Simulation summary

| Formula | Symmetry | System | Theory | Remark | Result |
|---|---|---|---|---|---|
| trigonal MgHg5SeTe5 | P3m1 | uniaxial [1-100] strain of -2.25% | PBEsol | - | energy relative to the unstrained cell 1.851 meV/atom; uniaxial stress, positive in tension -0.840 GPa |
| monoclinic FePSe | P21/c | uniaxial [001] strain of -1.5% | B1WC | - | computed smallest direct gap 1.664 eV |
| tetragonal Sr2Rh4NiSb3 | P-4m2 | - | mBEEF | doubtful: it includes the strain energy of another functional's geometry | formation energy -0.70 eV per atom |
| monoclinic Ca3MgGe4O12 | Pm | - | PBEsol | - | volume 10.2 Å³ per atom |
| rhombohedral LiFeHfZrO6 | R3 | - | PBEsol | - | largest spin moment on one atom 3.980 μB |
| Ni7Al | I4/mmm | - | LDA | - | density of states within about 0.2 eV of the Fermi level 1.375 states/eV per atom; spin polarisation near the Fermi level -61.83 %; largest spin moment on one atom 0.449 μB |
| Sc2TaCo | Imm2 | - | HSE06 | - | density of states within about 0.2 eV of the Fermi level 0.453 states/eV per atom; mean Fermi velocity 4.535 10⁵ m/s; shear modulus (Hill average) 67.74 GPa; Young's modulus (Hill average) 168.3 GPa; Poisson's ratio (Hill average) 0.243; longitudinal speed of sound in a polycrystal 5.140 km/s |
| trigonal Ir3CuAl6 | P3m1 | under biaxial strain of -2% in the (0001) plane | r2SCAN | - | lattice constant a 4.080 Å; lattice constant c 10.40 Å; density 8.884 g/cm³; mean distance to the nearest neighbour 2.484 Å; shortest distance from Al to its first shell of neighbours 2.418 Å; longest distance from Al to its first shell of neighbours 3.106 Å |
| orthorhombic CsYHgSe3 | Cmcm | uniaxial [010] strain of +0.75% | r2SCAN | - | hole mass (harmonic mean over directions) 0.491 m_e; energy relative to the unstrained cell 0.129 meV/atom; uniaxial stress, positive in tension 0.212 GPa |
| tetragonal Sc2In3Ga2N7 | I4mm | under 2 GPa | r2SCAN | - | change in volume -0.975 % |
| tetragonal Pd6NiAg | P4/mmm | uniaxial [001] strain of +0.5% | MACE-MPA-0 (machine-learned potential) | - | volume 15.3 Å³ per atom |
| WMoS3Se | - | sheet, +2% uniaxial strain in its plane, at right angles to a shortest lattice vector | optB86b-vdW | doubtful | hole mass (harmonic mean over directions) 3.270 m_e |